DFT results

HSE06 on r2SCAN geometries gives an O atom (bonded to 2 Ga and 1 Zn; 3.07 Å from the defect) at an O vacancy holding one H (charge +1; as H on metal; the missing O was bonded to 2 In and 2 Zn; nearest metals Zn at 2.0 Å, In at 2.3 Å, In at 2.3 Å, Zn at 3.0 Å and Zn at 3.1 Å) in a-In–Ga–Zn–O with cation ratio In:Ga:Zn = 2:1:3 (remark: such values missed their lab check; a learned potential made the glass) a ¹⁷O quadrupole coupling constant (C_Q) of 5.44 MHz.
HSE06 on r2SCAN geometries predicts that an O atom (bonded to 2 In, 1 Ga and 1 Zn; to 1 In, 1 Ga and 1 Zn without the defect; 2.61 Å from the defect) at interstitial H (charge +1; as a hydroxyl; nearest metals Zn at 2.4 Å, In at 2.5 Å, Zn at 2.5 Å, Ga at 2.6 Å and Zn at 2.7 Å) in a-In–Ga–Zn–O with cation ratio In:Ga:Zn = 3:2:1 (remark: such values missed their lab check; a learned potential made the glass) has a ¹⁷O quadrupole coupling constant (C_Q) of -4.42 MHz.
LAK on r2SCAN geometries gives an O atom (bonded to 4 In at 2.19 to 2.30 Å) in amorphous In-Ga oxide (In:Ga = 2:1) (defect-free, quenched sample 3) (remark: such values missed their lab check; a learned potential made the glass) a ¹⁷O quadrupole coupling constant (C_Q) of 1.54 MHz.
r2SCAN predicts that an O atom (bonded to 1 In, 1 Ga and 1 Zn; 2.55 Å from the defect) at an O vacancy (charge 0; the missing O was bonded to 1 In, 1 Ga and 1 Zn; nearest metals Ga at 1.5 Å, In at 1.8 Å, Zn at 2.5 Å, Ga at 3.3 Å and Ga at 3.5 Å) in amorphous In-Ga-Zn oxide (In:Ga:Zn = 1:4:1) (remark: such values missed their lab check; a learned potential made the glass) has a ¹⁷O quadrupole coupling constant (C_Q) of 4.81 MHz and an asymmetry ηQ of the quadrupole coupling tensor of 0.57.